First-principles data

## MnPtPdCu (space group F-43m)
GGA-PBEsol results
remark: not the ground state
lowest zone-center optical phonon frequency (negative if imaginary): 139.8 1/cm

## Ru7Ni (space group Pmmm)
GGA-PBEsol results
lowest zone-center optical phonon frequency (negative if imaginary): 117.0 1/cm

## SrRu2Ga5 (space group Immm)
GGA-PBEsol results
lowest zone-center optical phonon frequency (negative if imaginary): 26.67 1/cm

## SrCd3Ga2 (space group P6/mmm)
GGA-PBEsol results
lowest zone-center optical phonon frequency (negative if imaginary): 38.99 1/cm

## HfZr5N6 (space group P-62m)
SevenNet-0 (machine-learned potential) results
lowest zone-center optical phonon frequency (negative if imaginary): 93.02 1/cm

## Zr3MnAl3Si2 (space group P-62m)
SevenNet-l3i5 (machine-learned potential) results
lowest zone-center optical phonon frequency (negative if imaginary): 111.3 1/cm

## nickeline (nickel arsenide), +2.25% (0001) biaxial strain
DFT-LDA results
lowest zone-center optical phonon frequency (negative if imaginary): 103.2 1/cm

## cesium hexachlorotantalate (space group C2/m)
PET-OMat-S (machine-learned potential) results
lowest zone-center optical phonon frequency (negative if imaginary): 22.52 1/cm

## Mn3Pd4In (space group I4/mmm)
PET-OMat-S (machine-learned potential) results
remark: not the ground state
lowest zone-center optical phonon frequency (negative if imaginary): 98.40 1/cm

## YZrPt6 (space group P4/mmm)
GGA-PBEsol results
lowest zone-center optical phonon frequency (negative if imaginary): 92.45 1/cm

## ScAgSe2 (space group P3m1)
GGA-PBEsol results
lowest zone-center optical phonon frequency (negative if imaginary): 58.15 1/cm
mean high-frequency relative permittivity: 10.44
directionally averaged long-wavelength refractive index: 3.232

## MoRhNi2 (space group P4/mmm)
GGA-PBEsol results
lowest zone-center optical phonon frequency (negative if imaginary): 145.7 1/cm

## HfPtGe (space group P6_3mc)
GGA-PBEsol results
lowest zone-center optical phonon frequency (negative if imaginary): 73.03 1/cm

## HgCd7S6Se2 (space group P3m1)
PET-OMat-S (machine-learned potential) results
lowest zone-center optical phonon frequency (negative if imaginary): 17.70 1/cm

## LaGaB2O6 (space group R-3)
SevenNet-0 (machine-learned potential) results
lowest zone-center optical phonon frequency (negative if imaginary): 109.3 1/cm

## C4H5N3Se5 (space group P-1)
r2SCAN+D3(BJ) results
lowest zone-center optical phonon frequency (negative if imaginary): 22.54 1/cm
mean high-frequency relative permittivity: 4.846
directionally averaged long-wavelength refractive index: 2.201